{"compound": "Pd3Sn2As", "space_group": "Cmc2_1", "method": "r2SCAN", "colour parameter L*": 81, "CIELAB a*": -1, "color parameter b*": 3, "C*": 3}
{"compound": "Mn3Ni12Sn", "space_group": "P4/mmm", "method": "r2SCAN", "bulk resistivity times mean free path along the axis where the product is largest [×10⁻¹⁶ Ω m²]": 16.3, "transport spin polarization [%]": 62}